Calculations on an H atom (of a hydroxyl; nearest O at 0.975 and 1.99 Å; its O has Ga at 2.01 Å (which has 4 O), Zn at 2.09 Å (5 O), In at 2.23 Å (5 O)) at an O vacancy holding two H (charge +2; as one H on metal and a hydroxyl; the missing O was bonded to 2 In, 1 Ga and 1 Zn; nearest metals Ga at 1.7 Å, Zn at 2.2 Å, In at 2.3 Å, In at 2.3 Å and In at 3.7 Å) in amorphous InGaZnO4 (cooled at 270 K/ps) with HSE06 on r2SCAN geometries (remark: such values missed their lab check, which had only other elements; a learned potential made the glass) yield a nuclear quadrupole coupling constant C_Q of ²H of 0.268 MHz and an asymmetry parameter η of the electric field gradient tensor of 0.00.